DFT results

When tetragonal Ru$_{4}$IrPdGe$_{2}$ in No. 115 is calculated with GGA-PBEsol, the volume is 13.7 Å³/atom.

We ran HSE06 on trigonal SrCoPdO$_{6}$ in No. 149 and found that its largest local spin magnetic moment μ$_{spin}$ is 1.154 μB.

When monoclinic Fe$_{2}$Pd$_{2}$Ni$_{5}$ in No. 12 (+3% equibiaxial strain in (010)) is calculated with GGA-PBEsol, the first-shell Fe bond distance (max.) is 2.723 Å and the strain perpendicular to the (010) plane is -4.024 %.

When cubic Na$_{3}$SF in No. 221 is calculated with GGA-PBEsol, the strong optical absorption onset E$_{onset}$ at 10 μm⁻¹ is 3.405 eV, the 589 nm reflectivity is 11.96 %, the real refractive index (589 nm) is 2.058, the extinction coefficient κ (λ = 589 nm) is 0.000, the real refractive index (193 nm) is 1.881 and the extinction coefficient κ (λ = 193 nm) is 1.673.

We ran HSE06 on La6InGa2 in P-62m and found that its mean density of states in a window of roughly ±0.2 eV centred on E$_{F}$ is 0.638 states/eV per atom.

We ran r²SCAN+rVV10 on monoclinic NbSTe in No. 8 and found that its Nb-site bond length averaged over the 6 nearest neighbours is 2.643 Å.

We ran r²SCAN on Al8Pb in I4/mmm (on the lattice of Al8Ge) and found that its mean density of states in a window of roughly ±0.2 eV centred on E$_{F}$ is 0.383 states/eV per atom.

When trigonal Hf$_{6}$Al$_{2}$O in No. 164 is calculated with LAK (remark: doubtful: it includes the strain energy of another functional's geometry), the E$_{form}$ is -0.77 eV per atom.

When rhombohedral Ga$_{7}$P$_{4}$As$_{3}$ in No. 160 is calculated with PBE0-1/3, the calculated smallest valence-to-conduction band gap at the same k-point is 3.120 eV.

When orthorhombic Ca$_{2}$CdPBi in No. 36 (uniaxial strain ε = -1.5% along [100]) is calculated with r²SCAN, the calculated band gap is 0.46 eV.

When monoclinic ordered Ga$_{0.5}$Al$_{0.5}$N in No. 8 (-2.4% biaxial strain in (001), no Poisson relaxation) is calculated with LDA, the orientationally averaged effective hole mass (harmonic average) is 0.626 m₀.

We ran HSE06 on Ag2ZnSnS4 in P2 and found that its calculated band gap is 0.00 eV.

We ran OFR2 on cubic CaS$_{2}$ in No. 205 and found that its orientationally averaged effective hole mass (harmonic average) is 1.097 m₀.

When monoclinic C$_{4}$H$_{6}$Se$_{4}$ in No. 14 (fixed C$_{4}$H$_{6}$S$_{4}$ cell) is calculated with rVV10, the bulk modulus B is 30 GPa.

We ran r²SCAN on cubic CrRh$_{3}$ in No. 221 (+1% equibiaxial strain in (001)) and found that its magnetic moment is 0.44 μB per atom.

We ran optPBE-vdW on Au5Ni2 in I4/mmm (at 2 GPa) and found that its calculated band gap is 0.00 eV.